Formula	Space group	Theory	ΔE$_{mix}$ vs. I4/mmm La$_4$Sb$_3$Bi and I4/mmm Y$_4$Sb$_3$Bi [meV/atom]
La$_2$Y$_2$Sb$_3$Bi	I4/mmm, #139	GGA-PBEsol	33.14